GaInNSb (P3m1)
functional: optB86b-vdW
remark: doubtful: it includes the strain energy of another functional's geometry
formation enthalpy: 0.02 eV/atom

AgCaGe (P-62m), biaxially strained by +0.5% in the (0001) plane
functional: DFT (PBEsol)
near-Fermi-level density of states (DOS, window half-width ≈ 0.2 eV): 0.518 states/eV per atom
strain energy: 0.313 meV per atom
direction-averaged in-plane stress σ_ip (positive for tension): 0.536 GPa

Eu2Ni2Ga (Pbam)
functional: PBE+U
maximum spin magnetic moment on a single atom: 6.730 μB

LuAlO3 (LuAP) (P6_3/mmc)
functional: MACE-MPA-0 (machine-learned potential)
relative total energy (R-3c phase taken as zero): -13.48 meV per atom

Ba3N (P63/mcm), -1% uniaxial strain along [0001]
functional: DFT (PBE)
⟨ε_⊥⟩: 0.013 %

Ti7ZrSi8 (Amm2)
functional: DFT (PBEsol)
volume: 14.7 Å3/atom

Ta2ScLuO8 (Cm)
functional: r2SCAN meta-GGA
minimum distance from Lu to its nearest neighbors: 2.098 angstrom
distance from Lu to its farthest first-shell neighbor: 2.382 angstrom

RbSnF3 (Pm-3m)
functional: SevenNet-l3i5 (machine-learned potential)
remark: without LO-TO splitting
highest optical phonon frequency at Γ: 140 1/cm